Calculated properties

Task: estimate the one-shot HSE06 on r2SCAN+rVV10 orbitals and geometries result for an isolated slab with 6 metal-atom layers built from bulk P21/c ZrO₂ in the (001) orientation (Ta,N co-doped 2×1 cell, 1 Ta on Zr and 1 N on O per 54 Å² cell, bare, dopants in the outermost cation layer) (remark: the same calculation in r2SCAN+rVV10 missed its lab check).
Answer: segregation energy from the film's middle (negative if favorable) -0.697 eV per Ta

Task: estimate the r2SCAN+rVV10 result for an isolated slab with 6 metal-atom layers built from bulk P21/c Hf₀.₅Zr₀.₅O₂ in the (001) orientation (Hf and Zr in alternate planes, 2×1 cell, bare, doped with 1 Ta for Hf and 1 N for O per 53 Å² cell, dopants in the second cation layer at the face with the lower vacuum level before doping) (remark: this method missed its lab check).
Answer: segregation energy from the film's middle (negative if favorable) -0.078 eV per Ta